First-principles data

Pt$_{2}$HfSi (No. 194)
functional: r²SCAN
net magnetic moment μ: 0.00 Bohr magnetons per atom

RbCaAs (No. 129)
functional: an optimally tuned hybrid (PBE-based)
tuned percentage of short-range HF exchange: 32.9 %
Wannier spread Ω of the orbital used for tuning: 3.62 Å²

manganese selenite (No. 12)
functional: r²SCAN+U
calculated minimum direct band gap: 3.19 eV

RbHg2F6 (P4/mmm)
functional: r²SCAN
B$_{0}$: 68 GPa